First-principles data

GaN(10-10) with each surface Ga terminated by one F and each surface N by one H, etch step *GaF + *NH + HF(g) + HF(g) → *GaF-F + *NH-H + HF(g) (HF splitting its H-F bond over GaF and NH, with a second HF as the proton's relay), 0.99 nm² cell by r2SCAN+rVV10 (remark: the saddle covers only a later part of the step) -> Ga-F distance at the transition state (a bond that the reaction forms) 1.94 Å, F-H distance at the transition state (a bond that the reaction forms) 1.15 Å, N-H distance at the transition state (a bond that the reaction forms) 1.24 Å, F-H bond length at the saddle point, shorter of two broken bonds 1.14 Å, F-H bond length at the saddle point, longer of two broken bonds 1.22 Å, lower limit on the imaginary-mode frequency νi at the saddle point 790 cm^-1